First-principles data

GaN (P63mc), N vacancy at the threading edge (a-type) dislocation, Burgers vector 1/3⟨11-20⟩, line along [0001], glide plane (1-100), core structure: 5/7 ring, one defect per 10.4 Å of line by DFT-r2SCAN → core-centre distance of the minimum-energy site, charge +1 0.7 Å, excess Voronoi volume of its most stable site in the clean dislocation core, for charge state +1 -3.5 %
tungsten (Im3̄m, no. 229), tungsten vacancy at the edge dislocation with b = 1/2⟨111⟩, b = 1/2⟨111⟩, ξ ∥ ⟨112⟩, (110) glide plane, defect repeated periodically every 7.7 Å along the line by DFT-PBEsol → distance of the lowest-energy site from the dislocation core centre 0.9 Å, excess Voronoi volume of the lowest-energy site, evaluated in the undecorated dislocation core -2.8 %
SiC (P63mc), C vacancy at the threading edge (a-type) dislocation, 4H polytype, Burgers vector 1/3⟨11-20⟩, line along [0001], glide plane (1-100), lowest core structure found, one defect per 10.1 Å of line by DFT-r2SCAN → core-centre distance of the minimum-energy site, charge 0 2.0 Å, excess Voronoi volume of its most stable site in the clean dislocation core, for charge state 0 17.8 %
molybdenum (Im3̄m, no. 229), Mo interstitial at the 1/2⟨111⟩ screw dislocation, Burgers vector b = 1/2⟨111⟩, ξ = ⟨111⟩, linear defect density of 1 per 8.1 Å by DFT-PBEsol → distance of the lowest-energy site from the dislocation core centre 1.4 Å, excess Voronoi volume of the lowest-energy site, evaluated in the undecorated dislocation core 2.7 %